{"formula": "orthorhombic WFeCo₂P₂(100) slab", "sg": "Pmn2₁", "case": "5.4 Å film", "xc": "PBE", "electronic DOS in a window of about ±0.2 eV centered on the Fermi energy [states/eV per atom]": 0.923, "spin polarization near the Fermi level [%]": 1.15, "largest local magnetic moment (spin contribution) [μB]": 1.704}
{"formula": "cubic CoCuAl(110) slab", "sg": "F4̄3m", "case": "3.9 Å film", "xc": "WC", "electronic DOS in a window of about ±0.2 eV centered on the Fermi energy [states/eV per atom]": 0.977, "spin polarization near the Fermi level [%]": -52.46, "largest local magnetic moment (spin contribution) [μB]": 0.839}
{"formula": "ω-Zr(0001) slab", "case": "8.3 Å film", "xc": "PBEsol", "electronic DOS in a window of about ±0.2 eV centered on the Fermi energy [states/eV per atom]": 1.370}
{"formula": "rhombohedral TiWC₂", "sg": "R3̄m", "xc": "r2SCAN+rVV10", "electronic DOS in a window of about ±0.2 eV centered on the Fermi energy [states/eV per atom]": 0.280, "Fermi-surface average of v_F [10⁵ m/s]": 6.482}
{"formula": "CdMnTe2", "sg": "P-3m1", "case": "(11-20) surface, 8.1 Å film", "xc": "LDA", "remark": "doubtful", "electronic DOS in a window of about ±0.2 eV centered on the Fermi energy [states/eV per atom]": 0.198, "spin polarization near the Fermi level [%]": 36.14}
{"formula": "CoNiGeSi", "case": "(001) surface slab, about 9 Å thick (on the ordered crystal's own axes), with Ir for the outermost Co", "xc": "PBE", "electronic DOS in a window of about ±0.2 eV centered on the Fermi energy [states/eV per atom]": 0.344}
{"formula": "tetragonal NbSiAs(100) slab", "sg": "P4/nmm", "case": "8.7 Å film", "xc": "r2SCAN+D3(BJ)-ATM", "electronic DOS in a window of about ±0.2 eV centered on the Fermi energy [states/eV per atom]": 0.422}
{"formula": "FeNiB2", "sg": "Pmn21", "xc": "LDA", "remark": "doubtful", "electronic DOS in a window of about ±0.2 eV centered on the Fermi energy [states/eV per atom]": 0.294}
{"formula": "orthorhombic PtNi₃Al₄(100) slab", "sg": "Cmmm", "case": "8.7 Å film", "xc": "PBEsol", "electronic DOS in a window of about ±0.2 eV centered on the Fermi energy [states/eV per atom]": 0.501}
{"formula": "monoclinic MoReS₃Se", "sg": "Pm", "xc": "rSCAN", "electronic DOS in a window of about ±0.2 eV centered on the Fermi energy [states/eV per atom]": 0.441}
{"formula": "rhombohedral Ni₃S₂(0001) slab", "sg": "R32", "case": "9.3 Å film", "xc": "PBEsol", "electronic DOS in a window of about ±0.2 eV centered on the Fermi energy [states/eV per atom]": 0.871}
{"formula": "hexagonal NbSi₂(0001) slab", "case": "8.8 Å film", "xc": "RPBE", "electronic DOS in a window of about ±0.2 eV centered on the Fermi energy [states/eV per atom]": 0.801}
{"formula": "body-centered cubic Au(001) slab", "case": "8.3 Å film", "xc": "revPBE", "electronic DOS in a window of about ±0.2 eV centered on the Fermi energy [states/eV per atom]": 0.309}
{"formula": "PdAu3", "case": "(111) film, about 9 Å thick, with Cu for the outermost Au", "xc": "LDA (VWN)", "remark": "doubtful", "electronic DOS in a window of about ±0.2 eV centered on the Fermi energy [states/eV per atom]": 0.356}
{"formula": "trigonal HfSTe", "sg": "P3m1", "case": "2D sheet, 2 layers", "xc": "PBE", "electronic DOS in a window of about ±0.2 eV centered on the Fermi energy [states/eV per atom]": 0.209}
{"formula": "ZrN", "case": "(10-10) film, about 8 Å thick, with Hf for the outermost Zr", "xc": "r2SCAN", "electronic DOS in a window of about ±0.2 eV centered on the Fermi energy [states/eV per atom]": 0.355}